MgS (F-43m, #216) by PBE0 => calculated bandgap energy 5.21 eV